DFT results

Calculations on Mn on Mg's site in CaMg3(CO3)4 (space group R32) with r2SCAN with HSE06 band edges yield a no. of unpaired electrons for defect charge +2 of 3, a no. of unpaired electrons for defect charge +1 of 4, a no. of unpaired electrons for defect charge 0 of 5 and a no. of unpaired electrons for defect charge -1 of 4.

With r2SCAN+rVV10 with HSE06 band edges, we obtain for O on Bi's site in Sr2ZnBiP (space group P21/m) a no. of unpaired electrons for defect charge +1 of 0.00, a no. of unpaired electrons for defect charge -1 of 0.00 and a no. of unpaired electrons for defect charge -2 of 1.